Computed values

gas-phase dissociative ionization e⁻ + V(OH)(OEt)3 → V(OH)(OEt)2⁺ + OEt + 2 e⁻
functional: PBE0-D3(BJ)//ωB97X-D3(BJ)
remark: not checked against measurements; a structure keeps a stray imaginary mode
thermochemical onset at 0 K: 10.05 eV

one Mn atom on the otherwise adsorbate-free, distorted (100) surface of cubic TaN
functional: RPBE
remark: the same calculation in r2SCAN+rVV10 missed its lab check on barriers; a soft, vacancy-free slab, unlike the real crystal
Ed (hopping, easiest direction): 0.300 eV
hopping barrier in the direction with the second-lowest diffusion barrier: 0.337 eV

AlN(0001) with 0.75 F per top-layer Al atom, surface Al atom (bonded to F and 3 N; 1.7 Å below the adsorbate-free surface's top heavy atom) beside intact adsorbed acetic acid, adsorption density 1.00 nm⁻²
functional: HSE06 ΔSCF on r2SCAN+rVV10 geometries
remark: its lab check passed, but had no case like this; the slab has an unscreened polarization field; the slab's own field lowers the top's lines by roughly 0.55 eV against the substrate's; a bond of the surface opens
ΔEB(Al 2p3/2) relative to the substrate line: -0.29 eV

aqueous conversion of [Ag(C2O4)(OH)]²⁻ (linear, singlet, ligand bound by 1 carboxyl O) to [Ag(C2O4)(OH)]²⁻ (T-shaped, singlet, ligand bound by 2 carboxyl O), ligand, in any protonation state: oxalate
functional: r2SCAN-D4/SMD//B3LYP-D4 with no outer waters
remark: not checked against measurements
Gibbs energy change under standard-state conditions at 25 °C: 8.2 kJ mol⁻¹

a single Co adatom on Al(111) with Mo in a quarter of its top layer
functional: DFT-PBEsol
remark: the same calculation in r2SCAN+rVV10 missed its lab check on metal adatoms; functionals disagree on its spin; the added element's arrangement is assumed; one such structure, met by chance
adsorption energy from the free atom, once it has entered or rearranged the surface: -5.817 eV

Ta2Si (ditantalum silicide) (space group I4/mcm), freestanding [100]-oriented nanowire, 0.83 nm in diameter,, 21-atom Ta14Si7 repeat unit
functional: PBEsol on rescaled r2SCAN geometries
remark: this method missed its lab check on elements' work functions
work function: 3.76 eV

interstitial oxygen near the interface between amorphous ZrO2 and the underlying amorphous Al2O3, depth 0.2 Å in a-Al2O3 from interface 2, q = 0: 1 Al, 1 O and 2 Zr neighbours, q = -2: 1 Al and 2 Zr neighbours
functional: DFT-r2SCAN
remark: one site in one model; shallow levels aren't counted
most stable defect charge state with the Fermi energy at the amorphous ZrO2 valence-band edge: 0.00 e
stable charge state at the CBM of amorphous ZrO2: -2 e

defect complex of N_O and F near the interface of amorphous HfO2 on amorphous In2O3, 2.3 angstroms inside the In2O3 (amorphous) from interface 1
functional: DFT-r2SCAN
remark: one site in one model; shallow levels aren't counted; includes a wider rearrangement of the stack
most stable defect charge state with the Fermi energy at the amorphous In2O3 valence-band edge: 6 e
stable charge state at the CBM of amorphous In2O3: 3 e

ZnO (zinc oxide), As at an interstitial site, N_defect = 1e20 cm^-3, charge state +3, free-carrier scattering omitted
functional: r2SCAN + T-matrix and Boltzmann transport
remark: this method missed its lab check on dopants that give free carriers; the defect's scattering is probably a little low; its structure depends on the supercell's size
mean phonon-defect scattering rate τ⁻¹ at a frequency of 1.5 THz: 120 ns⁻¹
mean phonon-defect scattering rate τ⁻¹ at a frequency of 2 THz: 56 ns⁻¹
mean phonon-defect scattering rate τ⁻¹ at a frequency of 3 THz: 160 ns⁻¹
mean phonon-defect scattering rate τ⁻¹ at a frequency of 4 THz: 160 ns⁻¹

EtSH adsorbed on α-cristobalite SiO2(101) with 4.9 NH2 per nm², molecular adsorption, coverage 0.61 nm⁻²
functional: r2SCAN+rVV10 in VASP
remark: not checked against measurements; the surface is metastable, as it has a lower form
energy of adsorption, negative when adsorption is favorable: -0.56 eV

cubic SiC (3C, F-43m) doped with 7.6×10²⁰ cm⁻³ Zn (1.56% of the C sites), non-SOC calculation, ordered array of neutral impurities, host at its undoped r2SCAN lattice constants
functional: DFT-r2SCAN
remark: not checked against measurements
theoretical average minority-spin in-gap impurity band energy relative to the VBM: 1.68 eV
theoretical lowest energy of the in-gap impurity band in the minority-spin channel with respect to the valence band edge: 1.55 eV
theoretical top of the minority-spin in-gap impurity band relative to the VBM: 1.89 eV
filling fraction of the minority-spin dopant-induced band in the bandgap: 90 %
Zn site-projected character of the minority-spin impurity band (IB) within the bandgap: 27 %
proportion of the impurity-induced minority-spin gap states on the zinc atom's nearest neighbours: 29 %

thermal ALD of Ti5Si3 on Si/Ti-terminated Ti5Si3(0001) from Ti(N(CH3)2)2Cl2, then SiH3N(CH3)2, doses: 10 Pa for 2 s then 100 Pa for 10 s, with 5 s purges
functional: a mean-field microkinetic model on rev-vdW-DF2 (worse than guessing on published processes)
remark: this model missed its lab check; growth from the precursor alone may be false; the model has no sink for the precursor's carbon, so any that stays limits growth; no growth of Ti5Si3, with solid SiC favoured; that may be false, as this functional puts deposition too far uphill; the precursor alone deposits more if its residues can form a compound
net areal density of Si atoms added per cycle at 400 °C: 0.00 atoms/nm²
net areal density of Ti atoms added per cycle at 400 °C: 0.00 atoms/nm²

bare GaAs(110), F atom (bonded to B; F-B 1.38 Å; one of 2 alike) of intact adsorbed BF3, coverage 0.74 per nm²
functional: HSE06 ΔSCF on r2SCAN+rVV10 geometries
remark: its lab check passed, but had no case like this
EB(F 1s) (adsorbate-free surface E_vac = 0, calibrated to one experimental line): 690.84 eV

amorphous In-Ga-Zn oxide (In:Ga:Zn = 5:1:6), O atom (bonded to 4 Zn at 1.91 to 2.01 Å), defect-free, quenched sample 6
functional: LAK on r2SCAN geometries
remark: such values missed their lab check; a learned potential made the glass
NQCC C_Q for ¹⁷O: 1.24 MHz

clean (111) surface of iridium, band of the Mo-O stretch of O bonded to Ir and Mo (one mode per cell) at the reacting site after the step MoO2Cl* → MoO2* + Cl* (earlier: MoO2Cl2 dissociates at its bond to Cl), simulation cell of 1.0 nm²
functional: DFT-PBEsol
remark: the product may have lower forms
mean bond distance of the stretching bonds: 1.803 Å

a-SiO2 on a-InGaZnO4, Si atom (bonded to 3 O at 1.61 to 1.65 Å and 1 S at 2.13 Å; bonded to the added S; 0.2 Å into the amorphous SiO2 from the interface) at an O vacancy with added S (charge 0; 0.7 Å into the amorphous InGaZnO4 from the interface) in a stack
functional: PBEsol ΔSCF on HSE06 geometries
remark: atoms' shifts narrowly missed their lab check; one small model of the interface; the frozen core made Si's shifts 12% too large in test molecules
Si 2p core-level shift relative to the same atom in the defect-free structure: -0.14 eV
initial-state part of the defect-induced Si 2p BE shift (same atom, with vs. without the defect): 0.11 eV
final-state contribution to the Si 2p core-level shift relative to the same atom without the defect: -0.25 eV

short-circuited Rh/o-Hf0.5Zr0.5O2/Rh heterostructure (polar Pca2_1 phase, all layers (111)-oriented), 6 cation planes thick, ordered alloy, fcc Rh strained to fit the film, abrupt single-domain model, polarization counted from cubic fluorite, with 1/2 O removed and 1/2 F added for each outermost cation at its top interface, polarized away from the top interface
functional: RPBE on r2SCAN+rVV10 geometries
remark: not checked against measurements
Φn(top interface) − Φn(stoichiometric top interface): -0.29 eV

RuO2 (ruthenium dioxide) (space group P42/mnm), Ar at an interstitial site, lowest-energy site, Ar coordinated by 7 O and 1 Ru, host Ru pushed off lattice sites
functional: DFT-r2SCAN
remark: run without spin, though r2SCAN would give the crystal moments
minimum Ar-O distance: 2.23 Å
minimum Ar-Ru distance: 2.33 Å
Ar offset from the closest perfect-lattice Ru position (a vacancy): 0.88 Å

silicon and cerium co-doped HfO2, monoclinic P21/c polymorph, 3.12% and 3.12% of cation sites respectively, stress-free, Hf30SiCeO64 SQS supercell, one configuration
functional: DFT (LDA)
remark: not checked against measurements
smallest of the three pseudocubic lattice parameters: 5.052 Å
intermediate pseudocubic lattice parameter: 5.117 Å
longest cell edge in the pseudocubic setting: 5.248 Å

baddeleyite-type hafnium oxide, N at an interstitial site adjacent to Ti incorporated on the Hf sublattice, C1 geometry, q = +2
functional: DFT-r2SCAN
⟨d(N–O)⟩ over 2 O neighbors of the defect N: 1.366 Å
net μ_spin: 1 μB

aqueous Si(OH)2F-OSiH3 + HF reaction (Si–O cleavage, SiO2 cluster model), 1 M etchant, 4 more waters treated explicitly, associative channel
functional: ωB97M-V/C-PCM//B3LYP-D4
remark: this method missed its lab check
activation free energy at 25 °C (largest rise from the reactants or any earlier minimum): 49.6 kJ mol⁻¹
log10 of the pseudo-first-order Eyring rate constant per bond in s⁻¹ at 25 °C and 1 mol/L etchant: 4.1

reaction MoO2(acac)2* → MoO2(acac)* + acac* on Mo(110) precovered with 11.4 Si per nm², 1.75 nm² cell, acac: acetylacetonate
functional: r2SCAN+rVV10//rev-vdW-DF2
remark: the same calculation in rev-vdW-DF2 missed its lab check on clean surfaces' barriers; the barrier may be too high, as the path starts above the reactants' lowest state; DFT didn't follow the whole path; it binds differently on the clean surface
transition-state destabilization relative to the clean surface, both energies referenced to the gas (positive = less stable): 3.65 eV

A-lanthanum oxide, Zr incorporated on the La sublattice adjacent to Si incorporated on the La sublattice, charge +1, spin 1/2, about Cs symmetry, nucleus: Zr with 5 O at 2.04 to 2.45 Å and 1 Si at 3.09 Å, part of the defect and with the most spin
functional: DD-PBE0 on HSE06 geometries
remark: hardly checked against measurements for such a metal; this charge is never the stable one; the orbital term is left out, and may be large; the isotropic part lacks core polarization
anisotropic component (A∥ − A_iso)/2 of the ⁹¹Zr hyperfine tensor: -4.04 MHz

CH2NH2 adsorbed on Al-terminated NiAl(100)
functional: r2SCAN+rVV10//rev-vdW-DF2
remark: the same calculation in rev-vdW-DF2 missed its lab check
ΔEf (vs. CH4(g), NH3(g), H2(g)): -0.51 eV

amorphous oxide of Ga and Zn in the atomic ratio 5:1, Ga atom (bonded to 4 O; 3.01 Å from the defect) at an O vacancy holding one H (charge +1; as H on metal; the missing O was bonded to 3 Ga; nearest metals Ga at 1.6 Å, Ga at 1.9 Å, Ga at 3.0 Å, Ga at 3.2 Å and Ga at 3.6 Å)
functional: HSE06 on r2SCAN geometries
remark: such values missed their lab check; a learned potential made the glass; includes a lasting rearrangement of the glass
⁷¹Ga quadrupole coupling constant (C_Q): 15.6 MHz

reaction TiI4* → TiI3* + I* on Al-terminated γ-TiAl(110) precovered with 17.5 Al per nm², A = 1.37 nm²
functional: r2SCAN+rVV10//rev-vdW-DF2
remark: the same calculation in rev-vdW-DF2 missed its lab check on clean surfaces' barriers; the energy of spin polarization is rev-vdW-DF2's; the slab's lower magnetic state isn't used; DFT didn't follow the whole path
transition-state energy referenced to the vapor-phase reactant: -2.22 eV

MgO in the rock-salt structure with Be occupying 8 of the 16 Mg sites in the cell, lowest-energy config. found, stress = 0, SG I41/a, pseudocubic a ≤ b ≤ c
functional: DFT (LDA)
remark: the same calculation in r2SCAN+rVV10 missed its lab check; the rock-salt cell is probably only metastable; the rock-salt cell is far from its ideal form
soft-mode frequency ωs in the a direction: 127 cm⁻¹
soft-mode frequency along the b axis: 205 cm⁻¹
polar soft-mode frequency ωSM along c: 205 cm⁻¹
fraction of the a-axis ionic permittivity due to the soft mode: 0.27
fraction of the b-axis ionic permittivity due to the soft mode: 0.11
fractional soft-mode contribution to ε_ion along c: 0.11

α-Al2O3(0001) slab with a fluorinated surface holding 15.3 F per nm², ligand transfer F* + Ga(NMe2)3 → NMe2* + GaF(NMe2)2, which hands NMe2 to a top Al atom (originally bonded to 3 O and 3 F), cell area 1.37 nm²
functional: rev-vdW-DF2//r2SCAN+rVV10
remark: r2SCAN+rVV10 missed its lab check on barriers; a surface atom is also pulled from its site; no saddle was found; the product has a lower form
activation energy from the adsorbed state: 2.96 eV
overall energy barrier, desorption included (largest energy rise from any state to any later state): 2.96 eV

Ti3SiC2 (titanium silicon carbide) (space group P63/mmc), Ga diffusing by the vacancy mechanism, substitutional on the Si site, paired with V_Si
functional: DFT-r2SCAN
gallium Bader net charge in the minimum-energy state: -0.78 e
Ga magnetic moment in the lowest-energy configuration: 0 μB
ΔV_rel (ground state): 2.9 Å^3
minimum Ga-Ti distance in the ground state: 2.72 Å
minimum Ga-Si distance in the ground state: 2.98 Å

zircon (ZrSiO4), N incorporated on the O sublattice adjacent to N incorporated on the O sublattice, charge -1, spin 1/2, about C1 symmetry, nucleus: O with 1 Si at 1.63 Å and 2 Zr at 2.13 to 2.26 Å, 2.81 Å from the atom with the most spin
functional: DFT-HSE06
remark: this charge is never the stable one
isotropic ¹⁷O HFCC: -3.44 MHz
anisotropic ¹⁷O hyperfine coupling constant b (A∥ = a + 2b): -2.75 MHz
net unpaired spin inside the atomic Voronoi polyhedron: 0.014 electrons
site-projected net spin of s character (PAW sphere): 0.001 electrons
Np↑ − Np↓ in the atom's PAW sphere: 0.012 electrons

the product complex of the gas-phase ligand exchange Ru(Me-amd)2(CO)2 + AlCl3 → Ru(Me-amd)Cl(CO)2 + Al(Me-amd)Cl2, singlet; Me-amd: N,N'-dimethylacetamidinate
functional: ωB97X-D3(BJ)
distance between the Ru and N atoms whose bond is broken in the reaction: 2.16 Å
MBO(Ru–N) for the bond broken during the reaction: 0.35
distance between the Al and Cl atoms whose bond is broken in the reaction: 3.96 Å
MBO(Al–Cl) for the bond broken during the reaction: 0.00
Ru-Cl bond distance (bond that forms during the reaction): 2.38 Å
bond order (Mayer) of the Ru–Cl bond formed on going from reactants to products: 0.91

amorphous In-Ga-Zn oxide (In:Ga:Zn = 3:1:1), Zn atom (bonded to 4 O; 3.67 Å from the defect) at an O vacancy (charge 0; the missing O was bonded to 3 In; nearest metals In at 1.7 Å, In at 1.9 Å, In at 2.0 Å, In at 3.6 Å and Zn at 3.7 Å)
functional: LAK on r2SCAN geometries
remark: such values missed their lab check; a learned potential made the glass
electric quadrupole interaction constant C_Q(⁶⁷Zn): 28.1 MHz